Task: estimate the PBE+D3 result for a 2D slab of ε-indium monoselenide (1L nanosheet).
Answer: energy of cleavage 0.3 J m-2

Task: estimate the GGA-PBE result for a substitutional indium impurity at the manganese site (In_Mn) in L12 MnPt₃ (1-in-8 replacement).
Answer: lattice parameter a 3.942 Å, mean distance between the dopant and its 12 nearest neighbours 2.835 Å and relative variation of the volume per atom 1.209 %